Calculations on Ag(100)|MgO|NiO|ZnO at −0.3% strain with PBE yield a work function of 3.54 eV, an ordering energy of 208 meV and a work of separation of 0.403 J/m².